PBE+D3(BJ) run on Ag3AuI4 (P3m1), -1.5% biaxial strain in the (0001) plane finished: energy relative to the unstrained cell = 2.544 meV/atom, mean in-plane stress, positive in tension = -0.892 GPa
Tersoff (force field) run on GeSi2 (C2/m), (001) biaxial strain, ε = -1.5% finished: energy relative to the unstrained cell = 5.129 meV/atom, mean in-plane stress, positive in tension = -2.664 GPa
MACE-MPA-0 (machine-learned potential) run on Sc4InN5 (R-3m), -3% biaxial strain in the (0001) plane finished: energy relative to the unstrained cell = 32.56 meV/atom, mean in-plane stress, positive in tension = -15.54 GPa
PET-OMat-S (machine-learned potential) run on T′-La2CuO4 (I4/mmm), +2.4% uniaxial strain along [110] finished: energy relative to the unstrained cell = 6.029 meV/atom, uniaxial stress, positive in tension = 5.542 GPa
GFN1-xTB (tight binding) run on Ga4P2AsSb (Amm2), +3% strain applied along the [100] axis finished: energy relative to the unstrained cell = 5.496 meV/atom, uniaxial stress, positive in tension = 2.283 GPa
PET-OMAD-S (machine-learned potential) run on Cu3AsSe4 (I-42m), under biaxial strain of +1.5% in the (100) plane, other dimensions fixed finished: energy relative to the unstrained cell = 4.149 meV/atom, mean in-plane stress, positive in tension = 2.051 GPa
non-SCC DFTB (tight binding) run on orthorhombic tridymite (SiO2) (C2221), -2% biaxial strain in the (001) plane finished: energy relative to the unstrained cell = 2.481 meV/atom, mean in-plane stress, positive in tension = -1.435 GPa
r2SCAN run on ScInN2 (scandium indium nitride) (P4/mmm), shear strain of +1.12% between the [100] and [001] directions finished: energy relative to the unstrained cell = 0.669 meV/atom, shear stress = 1.581 GPa
PET-OMAD-S (machine-learned potential) run on γ-germanium nitride, +1.5% strain applied along the [001] axis finished: energy relative to the unstrained cell = 1.902 meV/atom, uniaxial stress, positive in tension = 4.064 GPa
PET-OMat-S (machine-learned potential) run on CaCdZnS3 (calcium cadmium zinc sulfide) (P3m1), (0001) biaxial strain, ε = +1% finished: energy relative to the unstrained cell = 1.266 meV/atom, mean in-plane stress, positive in tension = 0.777 GPa
rev-vdW-DF2 run on WMoO6 (tungsten molybdenum oxide) (Amm2), (001) biaxial strain, ε = +3% finished: energy relative to the unstrained cell = 29.61 meV/atom, mean in-plane stress, positive in tension = 12.46 GPa
PBEsol run on GST (Ge2Sb2Te5) (Cm), under biaxial strain of +3% in the (001) plane, other dimensions fixed (remark: doubtful) finished: energy relative to the unstrained cell = 16.39 meV/atom
PET-MAD-S 1.6 (machine-learned potential) run on PbSiGe2 (P-4m2), +0.5% uniaxial strain along [110] finished: energy relative to the unstrained cell = 0.096 meV/atom, uniaxial stress, positive in tension = 0.262 GPa
MACE-MPA-0+D3(BJ) (machine-learned potential) run on Cd2AsBr (P3m1), under biaxial strain of +1% in the (0001) plane, other dimensions fixed finished: energy relative to the unstrained cell = 1.804 meV/atom, mean in-plane stress, positive in tension = 0.903 GPa
MACE-MPA-0 (machine-learned potential) run on IrPtO4 (Cmmm), +1% uniaxial strain along [100] finished: energy relative to the unstrained cell = 0.946 meV/atom, uniaxial stress, positive in tension = 2.668 GPa
CHGNet 0.3.0 (machine-learned potential) run on Mn3Co2O5 (manganese cobalt oxide) (R-3m), under biaxial strain of -2.25% in the (11-20) plane, other dimensions fixed finished: energy relative to the unstrained cell = 8.463 meV/atom, mean in-plane stress, positive in tension = -5.599 GPa